r2SCAN meta-GGA gives tetragonal Al3NP2 (P-4m2) a me* of 0.26 m₀. SCAN+rVV10 gives tetragonal AgScBa2O4 (P4/mmm) a me* of 1.49 m₀. r2SCAN meta-GGA predicts that tetragonal Hg2PbMgS4 (I-42m) has a me* of 0.36 m₀. r2SCAN+SOC gives orthorhombic ZnPb2SSe2 (Imm2) a me* of 0.34 m₀.